Formula  Symmetry  System  Method  Remark  Result
monoclinic zirconia  P2_1/c  C at an interstitial site, total magnetization (μB): 0 for q = +4, 1 for q = +3, metastable minimum for q = +4  DD-r2SCAN  one charge is never the lowest (negative U); such values missed their lab check  relaxation energy in charge state +4, from the equilibrium geometry of charge state +3 2.28 eV; Huang–Rhys factor in charge state +4, starting from the geometry of charge state +3 45; effective vibrational quantum ħΩ at charge +4 along the generalized coordinate Q between charge states +4 and +3 48 meV; relaxation energy in charge state +3, from the equilibrium geometry of charge state +4 1.92 eV; Huang–Rhys factor in charge state +3, starting from the geometry of charge state +4 33; effective vibrational quantum ħΩ at charge +3 along the generalized coordinate Q between charge states +4 and +3 56 meV
thermal ALD of RuAl on Al/Ru-terminated RuAl(110) from Ru(Me-amd)2(CO)2, then Al(C2H5)3  -  doses: 10 Pa for 2 s then 100 Pa for 10 s, with 5 s purges, Me-amd: N,N'-dimethylacetamidinate  a mean-field microkinetic model on r2SCAN+rVV10//rev-vdW-DF2 (worse than guessing on published processes)  this model missed its lab check; the precursor already loosens a ligand as it lands; the model has no sink for the precursor's carbon, so any that stays limits growth; the slab's lower magnetic state isn't used; the cycles deposit an excess of the co-reactant's metal, with solid C favoured; the co-reactant alone keeps depositing its own metal  net Al gain per ALD cycle at a substrate temperature of 400 °C 31 atoms/nm²; net Ru gain per ALD cycle at a substrate temperature of 400 °C 0.00 atoms/nm²
amorphous In-Ga-Zn-O (In:Ga:Zn = 1:4:1)  -  Ga atom (bonded to 5 O; 3.71 Å from the defect) at an O vacancy (charge 0; the missing O was bonded to 3 Ga; nearest metals Ga at 1.4 Å, Ga at 1.7 Å, Ga at 2.0 Å, Ga at 3.3 Å and Ga at 3.7 Å)  DFT (r2SCAN)  such values missed their lab check; a learned potential made the glass; includes a lasting rearrangement of the glass  ⁷¹Ga quadrupolar coupling constant C_Q -17.8 MHz; EFG asymmetry parameter η 0.79
fcc Ir Σ5(210)[001] STGB (Th on a host site at the boundary)  -  0 K tensile test normal to the GB at fixed cross section, one Th solute per 0.17 nm² of GB, bicrystal model with 30 sites, 3.9 Å smallest width and 13 Å GB spacing, elongation relative to the clean bicrystal, tension positive  DFT (r2SCAN)  not fully relaxed  tensile stress at 24% strain 15.5 GPa
the reaction Rh(cyclo[C(CHCH3)CHCHCHCH])(chd)* → Rh(chd)* + cyclo[C(CHCH3)CHCHCHCH]* on Rh(100)  -  chd: 1,3-cyclohexadiene  optB88-vdW//rev-vdW-DF2  this method puts whole depositions too far uphill; a bond is so stretched that an adsorbate may be little more than its pieces; an adsorbate's ring lies on the surface, and has nearly left its metal  surface reaction energy ΔE, each adsorbate in its own cell -0.19 eV
zinc-blende boron nitride  -  Co atom occupying a B lattice site, charge 0, spin 1, about Cs symmetry, nucleus: N with 3 B at 1.51 to 1.55 Å and 1 Co at 1.78 Å, 1.78 Å from the atom with the most spin, mean of 2 alike  r2SCAN on HSE06 geometries  in a test radical the isotropic part was over 25% off the all-electron value  a_iso(¹⁴N) 3.83 MHz; axial part b of the ¹⁴N hyperfine interaction (A∥ = a_iso + 2b) 2.52 MHz
aqueous oxidation of the Ge-Ge bond of GeH3-GeH3 (a cluster model of germanium) by ClO⁻  -  extra explicit H2O: 3, etchant: 1 mol/L, mechanism: one-step oxidation  ωB97M-V/SMD//B3LYP-D4  this method missed its lab check; only the oxidant's O transfer was searched, and its Cl transfer may be much faster; ωB97M-V's barriers for Ge and SiGe are far above those from measured etch rates  gas-phase electronic contribution to ΔG‡ at 25 °C 18.2 kJ/mol; continuum solvation term of the activation Gibbs energy ΔG‡ at 25 °C 48.7 kJ/mol; ZPE part of the Gibbs barrier (25 °C) 8.3 kJ/mol; thermal enthalpy term in the activation free energy at 25 °C -1.7 kJ/mol; entropic contribution (−TΔS‡) to the Gibbs free energy of activation at 25 °C 56.2 kJ/mol
gas-phase formation of RuOF3I and AlFI2 from RuOF4 and AlI3 via ligand exchange  -  -  PW6B95-D3(BJ)//ωB97X-D3(BJ)  not checked against measurements  ΔH_rxn at 298 K -115.2 kJ/mol
atomic F adsorbed on Al/Cu-terminated η2-CuAl(001) (axes b < c < a)  -  -  optB88-vdW//rev-vdW-DF2  the same calculation in rev-vdW-DF2 missed its lab check  adsorption energy, with more negative values meaning stronger binding -5.85 eV; formation energy referenced to gas-phase HF and H2 -2.06 eV
titanium-doped ZrO2 in the polar Pca2_1 phase, Ti on 12.5% of cation sites  -  (001) epitaxial film, biaxial strain of -2%, alloy modelled by one Zr28Ti4O64 SQS, spatially uniform switching via a tetragonal structure  r2SCAN+rVV10  -  saddle-point volume per cation site 32.50 Å3; calculated band gap E_g (at the transition state) 3.46 eV
SiHCl3* → SiHCl2* + Cl* on F-precovered, Si-terminated tetragonal MoSi2(112) (14.5 F/nm²)  -  surface cell area 1.24 nm²  harmonic transition-state theory on optB88-vdW//rev-vdW-DF2  the same calculation in rev-vdW-DF2 missed its lab check on clean surfaces' barriers; the layer has a lower arrangement that the search missed; the surface itself rearranges; the layer rearranges into a higher form than its reference, and a lower one may exist; may include a further rebuilding of the surface  log10 of the probability of reaction per impinging gas molecule at 300 °C, provided the layer does not block it -27.0
Si0.5Ge0.5(100)-(2×1) slab whose dimer atoms each carry one Cl  -  surface Ge atom (bonded to 2 Si and Ge, and to I of the adsorbate; 2.1 Å below the adsorbate-free surface's top heavy atom) beside reacted SiH2I2 (split into ClH2ISi (with Cl from the slab, with no bond to the surface) and I (on Ge)), adsorbed at a surface density of 0.82 × 10¹⁴ per cm²  PBEsol ΔSCF on r2SCAN+rVV10 geometries  its lab check passed, but had no case like this; one random arrangement of the alloy; a 3p hole stands in for the 3d one; other products may be lower  Ge 3d5/2 BE (vs. E_vac of the adsorbate-free surface, one-point calibration to experiment) 35.28 eV; germanium 3d5/2 core-electron binding energy shift (ΔCEBE) from the same level in the substrate 0.32 eV
reaction Mo((CH3)3CN)2(N(CH3)2)2* → Mo((CH3)3CN)2(CH3NCH2)(N(CH3)2)* + H* on Mo(321) precovered with 7.8 H per nm²  -  surface cell area 1.67 nm²  optB88-vdW//rev-vdW-DF2  the same calculation in rev-vdW-DF2 missed its lab check on clean surfaces' barriers  activation energy (E_a) relative to the adsorbed reactant state 0.86 eV; TS energy vs. gas-phase reactant -3.21 eV
HZO (HfZrO4)  Pc  H–W complex (H_i–W_Hf), polar orthorhombic phase, Hf and Zr in alternate (001) planes, charge +1, spin 1, about C1 symmetry, nucleus: O with 1 W at 2.07 Å, 2 Zr at 2.14 to 2.26 Å and 1 Hf at 2.24 Å, 2.07 Å from the atom with the most spin  DD-PBE0 on HSE06 geometries  -  a_iso(¹⁷O) 0.21 MHz; ¹⁷O dipolar hyperfine coupling T (A∥ = a_iso + 2T) 2.79 MHz; ¹⁷O NQCC -2.49 MHz; atomic spin population (Voronoi partitioning) 0.066 electrons
amorphous In-Ga-Zn-O (In:Ga:Zn = 3:2:1)  -  O atom (bonded to 2 In and 1 Ga at 1.82 to 2.22 Å), defect-free, melt-quenched sample 6  LAK on r2SCAN geometries  such values missed their lab check; a learned potential made the glass  ¹⁷O QCC (C_Q) 5.18 MHz
alpha-tin monoxide  P4/nmm  H–Na complex (H_i–Na_Sn), charge 0, atom: Sn with 3 O at 2.11 to 2.20 Å, 3.7 Å from the defect  HSE06 ΔSCF on r2SCAN geometries  such values missed their lab check, which had only other elements  Sn 3d binding energy shift with respect to the pristine bulk 0.04 eV
wurtzite gallium nitride  -  H–Mn complex (H_i–Mn_Ga), charge +1, spin 2, about Cs symmetry, nucleus: N with 4 Ga at 1.98 to 2.02 Å and 1 Mn at 2.43 Å, 2.43 Å from the atom with the most spin  PBEsol on HSE06 geometries  -  a_iso(¹⁴N) 7.64 MHz; axial part b of the ¹⁴N hyperfine interaction (A∥ = a_iso + 2b) 0.97 MHz; ¹⁴N nuclear quadrupole coupling constant 0.47 MHz; atomic spin population (Voronoi partitioning) 0.087 electrons
adsorbate-free Ta(110)  -  surface Ta atom (bonded to H and 10 Ta; level with the adsorbate-free surface's top heavy atom; one of 4 alike) beside reacted H2S (split into S (on Ta) and 2 × H (on Ta)), adsorbed at a surface density of 0.81 × 10¹⁴ per cm²  RPBE ΔSCF on r2SCAN+rVV10 geometries  other products may be lower  Ta 4f7/2 BE (vs. E_F, one-point calibration to experiment) 21.90 eV; tantalum 4f7/2 core-electron binding energy shift (ΔCEBE) from the same level in the substrate 0.33 eV
cubic Y2O3  Ia-3  Ge on Y's site next to Ge on Y's site, charge -1, spin 1/2, on the Y site with 6 O at a mean 2.28 Å and the Y site with 6 O at a mean 2.28 Å, about C1 symmetry, nucleus: O with 3 Y at 2.17 to 2.21 Å, 2.75 Å from the atom with the most spin  hybrid DFT (HSE06)  this charge is never the stable one  a_iso(¹⁷O) -15.7 MHz; ¹⁷O dipolar hyperfine coupling T (A∥ = a_iso + 2T) -4.58 MHz; ¹⁷O NQCC 0.89 MHz; EFG asymmetry parameter η 0.42; atomic spin population (Voronoi partitioning) 0.033 electrons; atomic s spin population ρ_s (PAW sphere) 0.002 electrons
otherwise adsorbate-free InN(11-20) surface  -  reaction NH2* → NH* + H* (decomposition of an adsorbed fragment; the group's H moves to a surface N atom that is three or more bonds from its site, and its N atom bonds to a surface In atom that is two bonds from its site) at two bonded surface atoms (In-NH2 and N-H), 1.40 nm² surface cell  r2SCAN+rVV10  not checked against measurements  energy change of the reaction 0.77 eV; energy of reaction to the product, lowest-energy site found 0.65 eV
2H-aluminum nitride  -  vacancy–Zn complex (V_Al–Zn_Al), total magnetization (μB): 3 for q = -1, 2 for q = -2  hybrid DFT (HSE06)  the spin is unsure; the pair isn't bound at some charges; such barriers missed their lab check, and real ones can be far lower  Marcus barrier for valence-band hole capture by the -2 charge state 1.14 eV
NH2/NH-terminated β-Si3N4(0001) (6.0 and 6.0 nm⁻², respectively)  -  reaction Ta-N-H* + TaCl5 → Ta-N-TaCl4* + HCl (next cycle's ligand exchange; following N-H* + TaCl5 → N-TaCl4* + HCl and then N-TaCl4* + NH3 → N-TaCl3(NH2)* + HCl and then N-TaCl3(NH2)* + NH3 → N-TaCl2(NH2)2* + HCl and then N-TaCl2(NH2)2* + NH3 → N-TaCl(NH2)3* + HCl and then N-TaCl(NH2)3* + NH3 → N-Ta(NH2)4* + HCl; the grafted Ta is bonded to one NH of the surface), 1.50 nm² supercell  r2SCAN+rVV10  -  ZPE(adsorbed pre-reaction complex) − ZPE(separated reactants) 0.01 eV; zero-point energy correction to the reaction energy (separated reactants to separated products) -0.14 eV
Aurivillius-phase strontium bismuth tantalate  Cmc2_1  Na atom occupying a Bi lattice site, growth conditions chosen to minimise the dopant's formation energy, chemical potentials of -2.29 eV (Na) and -1.57 eV (Bi) referenced to the elements  r2SCAN with HSE06 band edges  not checked against measurements  energy of formation for net charge +3 with the electron chemical potential at the VBM -0.63 eV; energy of formation for net charge +2 with the electron chemical potential at the VBM 0.45 eV; energy of formation for net charge +1 with the electron chemical potential at the VBM 1.53 eV; energy of formation for net charge -2 with the electron chemical potential at the VBM 4.82 eV; E_form (E_F at midgap) 1.05 eV
single Ru adatom at a square-microfaceted A step of Ru(0001) whose edge has Mn in every third site  -  -  DFT-PBEsol  the added element's arrangement is assumed  total-energy difference, adatom at the base of the step minus adatom on the terrace -1.185 eV